AlHg2LiSe4 in I-4, No. 82 by HSE06 -> theoretical maximum gap around the Fermi energy 1.921 eV, theoretical gap between the highest occupied and lowest unoccupied levels 1.921 eV